Simulation summary

r2SCAN predicts that ZnIn2Ga6 (P2/m, #10) has an interband imaginary permittivity ε″ at 0.5 eV of 205, an interband imaginary permittivity ε″ at 0.75 eV of 120, an interband imaginary permittivity ε″ at 1 eV of 74, an interband imaginary permittivity ε″ at 1.25 eV of 55, an interband imaginary permittivity ε″ at 1.5 eV of 45 and an interband imaginary permittivity ε″ at 2 eV of 26. r2SCAN gives Ti3Ru2Pd (P4/mmm) an interband imaginary permittivity ε″ at 3 eV of 27 and an interband imaginary permittivity ε″ at 5 eV of 12. r2SCAN predicts that LaRh2GeP (P4/nmm, #129) has an interband imaginary permittivity ε″ at 0.5 eV of 55, an interband imaginary permittivity ε″ at 0.75 eV of 37, an interband imaginary permittivity ε″ at 1 eV of 38, an interband imaginary permittivity ε″ at 1.25 eV of 29, an interband imaginary permittivity ε″ at 1.5 eV of 18 and an interband imaginary permittivity ε″ at 2 eV of 12. r2SCAN predicts that ScCo2CP (Cmcm, #63) has an interband imaginary permittivity ε″ at 3 eV of 14 and an interband imaginary permittivity ε″ at 5 eV of 7.3. r2SCAN predicts that CaMgRh (Pnma, #62) has an interband imaginary permittivity ε″ at 0.5 eV of 53, an interband imaginary permittivity ε″ at 0.75 eV of 41, an interband imaginary permittivity ε″ at 1 eV of 32, an interband imaginary permittivity ε″ at 1.25 eV of 28, an interband imaginary permittivity ε″ at 1.5 eV of 24 and an interband imaginary permittivity ε″ at 2 eV of 16. r2SCAN predicts that ordered CoGe0.5Si0.5 (P2_1, #4) has an interband imaginary permittivity ε″ at 3 eV of 9.2 and an interband imaginary permittivity ε″ at 5 eV of 14. r2SCAN gives PdAg2Zn3 (Cmmm, #65) an interband imaginary permittivity ε″ at 3 eV of 6.3 and an interband imaginary permittivity ε″ at 5 eV of 4.6. r2SCAN gives Sr2GaSn2 (C2/m, #12) an interband imaginary permittivity ε″ at 3 eV of 16 and an interband imaginary permittivity ε″ at 5 eV of 5.2. r2SCAN predicts that Zn6Ga8Sn (R-3, #148) has an interband imaginary permittivity ε″ at 0.5 eV of 244, an interband imaginary permittivity ε″ at 0.75 eV of 146, an interband imaginary permittivity ε″ at 1 eV of 88, an interband imaginary permittivity ε″ at 1.25 eV of 63, an interband imaginary permittivity ε″ at 1.5 eV of 49 and an interband imaginary permittivity ε″ at 2 eV of 29. r2SCAN predicts that Ca2Pd3GaAl4 (P-4m2, #115) has an interband imaginary permittivity ε″ at 0.5 eV of 92, an interband imaginary permittivity ε″ at 0.75 eV of 50, an interband imaginary permittivity ε″ at 1 eV of 41, an interband imaginary permittivity ε″ at 1.25 eV of 28, an interband imaginary permittivity ε″ at 1.5 eV of 18 and an interband imaginary permittivity ε″ at 2 eV of 12. r2SCAN+rVV10 gives HfZrBiSb (P-3m1, #164) an interband imaginary permittivity ε″ at 0.5 eV of 47, an interband imaginary permittivity ε″ at 0.75 eV of 39, an interband imaginary permittivity ε″ at 1 eV of 33, an interband imaginary permittivity ε″ at 1.25 eV of 25, an interband imaginary permittivity ε″ at 1.5 eV of 24 and an interband imaginary permittivity ε″ at 2 eV of 15. r2SCAN predicts that YGe2 (Cmmm, #65) has an interband imaginary permittivity ε″ at 3 eV of 14 and an interband imaginary permittivity ε″ at 5 eV of 9.3.